Computed values

compound, symmetry, functional, remark, E_f [eV per atom]
RbCuC2, P42/mmc, MS1, -, 0.3
tetragonal Ca1 Li1 Sr1, P4/nmm, PBEsol, -, 0.0
orthorhombic Al1 Au4, Cmmm, HSE06, -, -0.2
KMgCuSe2, P2/c, PBEsol, -, -0.9
hexagonal N6 Nb5 V1, P-62m, r2SCAN, -, -1.3
orthorhombic Hg4 S1 Te4 Zn1, Imm2, PBEsol, -, -0.2
orthorhombic As1 Bi1 Sr1, Cmcm, MS-B86bl, doubtful: it includes the strain energy of another functional's geometry, -0.7
monoclinic Mg1 Pb1 S4 Sr2, P2/m, PBEsol, -, -1.5
K2GaYO4, P2/m, r2SCAN, -, -2.4
cubic gallium monoxide (GaO), F-43m, PBEsol+D3, -, -1.1
orthorhombic As1 In1 S4 Zn1, Imma, r2SCAN, -, -0.6
monoclinic Ag2 Ca1 S1 Si1 Te3, Cm, r2SCAN, -, -0.6